Simulation summary

Q: What does RPBE//rev-vdW-DF2 give for the reaction HCOOH* + Br* → HCOO* + HBr* on Mo(110) precovered with 5.3 Br per nm² (1.12 nm² cell) (remark: not checked against measurements; the layer rearranges into a higher form than its reference, and a lower one may exist)?
A: The reaction energy with each species adsorbed separately is 0.68 eV.

Task: estimate the r²SCAN on r²SCAN+rVV10 geometries result for a C atom (bonded to H, 2 C and Ir; C-C 1.44 to 1.53 Å, C-Ir 2.11 Å; one of 4 alike) of gaseous (1,5-cyclooctadiene)(ethylcyclopentadienyl)iridium (Ir(EtCp)(cod)) (molecule in isolation).
Answer: atoms-in-molecules (AIM) charge on C in the ground state -0.12 e, q_Bader(C) with the core hole (hole charge included) -1.09 e and initial-state ΔBE(C 1s) range across like atoms (max − min) 0.05 eV

Q: What does RPBE on rescaled r²SCAN geometries give for a neutral Ru vacancy in Ru in P63/mmc (remark: not checked against measurements)?
A: The ΔE_f is 2.64 eV.

Q: What does ωB97M-V/C-PCM//B3LYP-D4 with no outer waters give for complex formation in water (C6H8N3O2⁻ + [Al(H2O)6]³⁺ ⇌ [Al(C6H8N3O2)(H2O)3]²⁺ + 3 H2O) (ligand, in any protonation state: L-histidinate) (remark: the same calculation in ωB97M-V/SMD missed its lab check)?
A: The log₁₀ K_bind (25 °C) is 35.3.